Simulation summary

At the r²SCAN+rVV10 level, Tl4YNp3S8 [R-3m, no. 166] shows a nearest-neighbour Y–S distance of 2.76 angstrom, a nearest-neighbour Np–S distance of 2.80 angstrom and a nearest-neighbour Tl–S distance of 3.22 angstrom.

According to r²SCAN, YCu4In [F-43m, no. 216] has a distance between nearest copper atoms of 2.53 angstrom, a nearest-neighbour Cu–In distance of 2.97 angstrom and a nearest-neighbour Y–Cu distance of 2.98 angstrom.

At the r²SCAN level, Li2ZrTiRh2Sn2 [P-4m2] shows a nearest-neighbour Li–Sn distance of 2.70 angstrom, a nearest-neighbour Li–Ti distance of 2.70 angstrom, a nearest-neighbour Rh–Sn distance of 2.72 angstrom, a nearest-neighbour Ti–Rh distance of 2.72 angstrom and a nearest-neighbour Zr–Rh distance of 2.78 angstrom.

According to r²SCAN+rVV10, Ca2BrCl3 [C2/m, no. 12] has a nearest-neighbour Ca–Cl distance of 2.73 angstrom and a nearest-neighbour Ca–Br distance of 2.88 angstrom.

According to r²SCAN, Ca2AgF6 [P-1, no. 2] has a nearest-neighbour Ag–F distance of 2.13 angstrom and a nearest-neighbour Ca–F distance of 2.24 angstrom.

According to r²SCAN+U, KCuZrF7 [Cmcm] has a nearest-neighbour Cu–F distance of 1.86 angstrom, a nearest-neighbour Zr–F distance of 2.01 angstrom and a nearest-neighbour K–F distance of 2.69 angstrom.

According to r²SCAN, Bi6O5F8 [P1, no. 1] has a nearest-neighbour Bi–F distance of 2.22 angstrom and a nearest-neighbour Bi–O distance of 2.22 angstrom.

At the r²SCAN+rVV10 level, Cs3RbW2S8 [P-3m1] shows a nearest-neighbour W–S distance of 2.16 angstrom, a nearest-neighbour Rb–S distance of 3.13 angstrom and a nearest-neighbour Cs–S distance of 3.46 angstrom.

According to r²SCAN+rVV10, CsK2GaBr4 [Cmcm, no. 63] has a nearest-neighbour Ga–Br distance of 2.83 angstrom, a nearest-neighbour K–Br distance of 3.20 angstrom and a nearest-neighbour Cs–Br distance of 3.57 angstrom.

At the r²SCAN+U level, AgMnO3 [P4/mbm] shows a nearest-neighbour Mn–O distance of 1.81 angstrom and a nearest-neighbour Ag–O distance of 2.21 angstrom.

At the r²SCAN+rVV10 level, Fr4RbP4 [Cm, no. 8] shows a distance between nearest phosphorus atoms of 2.18 angstrom, a nearest-neighbour Rb–P distance of 3.45 angstrom and a nearest-neighbour Fr–P distance of 3.59 angstrom.

At the r²SCAN level, V2FeSi [Ama2, no. 40] shows a nearest-neighbour V–Fe distance of 2.27 angstrom, a distance between nearest vanadium atoms of 2.27 angstrom and a nearest-neighbour Fe–Si distance of 2.53 angstrom.

According to r²SCAN, Nb2MoAu [P4/mmm, no. 123] has a nearest-neighbour Nb–Mo distance of 2.76 angstrom and a nearest-neighbour Nb–Au distance of 2.88 angstrom.

At the r²SCAN level, TbDyCu2O4 [P-3m1, no. 164] shows a nearest-neighbour Cu–O distance of 1.81 angstrom, a nearest-neighbour Dy–O distance of 2.29 angstrom and a nearest-neighbour Tb–O distance of 2.29 angstrom.

According to r²SCAN+rVV10, C10H12N2O11S2U [P-1, no. 2] has a nearest-neighbour H–O distance of 0.98 angstrom, a nearest-neighbour N–H distance of 1.02 angstrom, a nearest-neighbour H–C distance of 1.08 angstrom, a distance between nearest carbon atoms of 1.37 angstrom, a nearest-neighbour O–S distance of 1.45 angstrom and a nearest-neighbour U–O distance of 1.78 angstrom.

According to r²SCAN, Cu4MnS4 [I-42m, no. 121] has a nearest-neighbour Cu–S distance of 2.29 angstrom and a nearest-neighbour Mn–S distance of 2.30 angstrom.